DFT results

In4GaAlSb6 (Cm) (+2% uniaxial strain along [100]) was studied in PET-OMat-S+D3(BJ) (machine-learned potential), where its average volume per atom equals 33.1 Å^3/atom.
Within PBEsol, CoAl3 (Pm-3m) (+2.4% uniaxial strain along [111]) is found to have a minimum optical phonon frequency ω_min at the Γ point (imaginary modes negative) of 112.1 cm-1.
LiBiO3 (R-3c) (at 8 GPa) was studied in PBEsol, where its average volume per atom equals 11.3 Å^3/atom.
Ti5SiN8 (F-43m) (+1% biaxial strain in the (001) plane) was studied in r2SCAN, where its harmonic average of the effective mass of holes over crystal directions equals 0.683 m_e, its energy relative to the unstrained structure equals 2.482 meV atom⁻¹ and its ⟨σ_∥⟩ (tension positive) equals 4.051 GPa.